crystal, symmetry, system, theory, result
Hg2STe, P-4m2, "Sb_Te, 1 out of 8", r2SCAN, unit cell dimension a 4.430 Å; unit cell dimension c 6.238 Å; average distance from the dopant site to its 4 nearest neighbors 2.709 Å; ΔV/V (per-atom volumes) -0.265 %
BeZnGe2As4, I-42m, -, r2SCAN, unit cell dimension a 5.542 Å; unit cell dimension c 10.97 Å
YNiSn, P31m, -, r2SCAN, unit cell dimension a 7.246 Å; unit cell dimension c 3.926 Å
FeAlF6, P-31c, -, r2SCAN, unit cell dimension a 4.799 Å; unit cell dimension c 8.830 Å
Mg2Ni3In3, P63/mcm, "Cd_In, 1 out of 12", r2SCAN, unit cell dimension a 7.496 Å; unit cell dimension c 5.449 Å; average distance from the dopant site to its 15 nearest neighbors 3.077 Å; ΔV/V (per-atom volumes) -0.347 %
HgGa2S2Se2, C2, -, r2SCAN, unit cell dimension a 7.961 Å; lattice parameter b 10.53 Å; unit cell dimension c 5.654 Å
Zr15C10N2O3, Cm, close pair, r2SCAN, unit cell dimension a 5.735 Å; lattice parameter b 9.933 Å; unit cell dimension c 13.61 Å; minimum N–N separation 3.311 Å
Sr2Rh4Sn3Sb, C222, -, r2SCAN, unit cell dimension a 6.472 Å; lattice parameter b 6.476 Å; unit cell dimension c 10.59 Å